First-principles data

* α-cristobalite SiO$_2$(101) (4.9 single Si–OH per nm²) modified with HF at 4.9 nm⁻², recoil ejection of F from the surface, kick along the outward normal to the F atom, which has no covalent bonds to the surface and lies 1.97 Å below the highest atom, 1.63 nm² cell at 0 K, one trajectory after a recoil of 3.608 eV, the departing fragment being the kicked atoms with any ligands that hung on them, less any that have broken away: r2SCAN molecular dynamics (remark: may be off, as the trajectory didn't conserve energy well) maximum restoring force on the departing fragment 4.99 eV/Å, elevation gain of the outgoing fragment where the pull-back force peaks 0.50 Å